Computed values

Within DFT (r2SCAN), the magnesium indium silicide Mg5InSi (space group P4/mmm, No. 123) is found to have a resistivity ρ at 300 K of 10.9 uOhm cm.
Within DFT (r2SCAN), the barium gold gallium germanide BaAu2GaGe (space group I-4m2, No. 119) is found to have an E_f of -0.55 eV per atom.
MgGa2Te4 (space group I-4) was studied in DFT-PBEsol, where its n_avg (long-wavelength limit, mean over directions) equals 3.047.
Within PET-MAD-S 1.6 (machine-learned potential), Ta2Pd (space group Fmmm) is found to have a Debye temperature (elastic) of 271.0 K.
Ca2OTe (space group P4/nmm, No. 129) was studied in DFT (LDA), where its calculated Eg equals 1.80 eV.
Within DFT (r2SCAN), the magnesium aluminum niobium oxide Mg2AlNbO6 (space group I4/m, No. 87) (remark: without LO-TO splitting) is found to have an ω_max(Γ) of 924 cm^-1.
Within GAM, the Cu-In-Sn compound Cu2In2Sn (space group P-3m1, No. 164) (remark: doubtful: it relaxed to a cell whose proportions differ from the given one's by over 8%) is found to have an electronic density of states near the Fermi level (within about 0.2 eV) of 0.357 states/eV per atom.
Zn4OS3 (space group Pmn21, No. 31) was studied in AM05, where its atomic volume equals 17.4 Å^3/atom.
Within r2SCAN+rVV10, PdAu2AgIn (space group P3m1) is found to have an atomic volume of 19.2 Å^3/atom.
ZnK2GeCl6 (space group R3, No. 146) (+3% biaxial strain in the (10-10) plane) was studied in hybrid DFT (HSE06) (remark: without LO-TO splitting), where its ω_max(Γ) equals 346 cm^-1.
Within DFT-PBEsol, the Ti-Zn-Al compound TiZnAl2 (space group I4/mmm, No. 139) is found to have a direction-averaged resistivity scaling figure of merit (ρ0λ) of 9.327 10⁻¹⁶ Ω m², an ab-plane ρ × λ of 9.418 10⁻¹⁶ Ω m², a ρλ along the c-axis of 9.151 10⁻¹⁶ Ω m², a νH of 0.236, an isotropic aggregate VP of 6.714 km/s and a polycrystalline transverse sound velocity of 3.949 km/s.
Within hybrid DFT (HSE06), the strontium aluminum sulfide Sr3Al2S6 (space group I4/mmm, No. 139) is found to have a calculated lowest direct bandgap of 1.768 eV and a directional harmonic mean hole mass ⟨1/mh*⟩⁻¹ of 0.494 m₀.